Simulation summary

compound; case; theory; remark; result
Al(C₂H₅)₃ on Al/Sc-terminated Al₃Sc(111) with 3.4 preadsorbed N(CH₃)₂ per nm²; slab area 1.16 × 10⁻¹⁴ cm² per cell; RPBE//rev-vdW-DF2; a rough estimate, and no saddle; adlayer penetration energy, referenced to the gas-phase molecule 0.69 eV
amorphous SiO₂ with 4.1 OH groups/nm²; "C atom (in a molecule with no bond to the surface; bonded to N and 3 C) of intact adsorbed tBuNH2, coverage = 0.69/nm2"; r2SCAN ΔSCF on r2SCAN+rVV10 geometries; "not checked against measurements; one small patch, and a learned potential made the glass; the surface is metastable, as it has a lower form; at best metastable, as a reacted form is lower"; "core-level C 1s binding-energy shift (relative to C bonded to N and 3 C in gaseous tBuNH2) -0.03 eV; initial-state part of the C 1s shift (relative to C bonded to N and 3 C in gaseous tBuNH2) 0.69 eV; final-state (screening) part of the C 1s shift (relative to C bonded to N and 3 C in gaseous tBuNH2) -0.72 eV"
subsurface interstitial H under the Ru(10-10) surface; the most weakly bound atom of an adsorbed layer of 10.1 H atoms/nm² (7 per cell), with the others left on the surface, most stable site 2.15 to 4.3 Å deep; rev-vdW-DF2; -; "largest atomic displacement in the host lattice caused by all the cell's hydrogen atoms together 0.08 Å; energy cost of the host-lattice distortion caused by all H atoms in the cell together 0.22 eV"
shorted capacitor of wurtzite Al0.67Sc0.33N (0001) on Ti-ended TiN(111) and under W(110); 8 cation planes thick, ordered alloy with zigzag chains of the rarer cation, rock-salt TiN and bcc W strained to fit the film, abrupt single-domain model, polarized toward the top interface; r2SCAN+rVV10; "not checked against measurements; the bottom electrode is strained by up to 5.6%"; polarisation along the film normal at mid-thickness as a proportion of its bulk value 105 %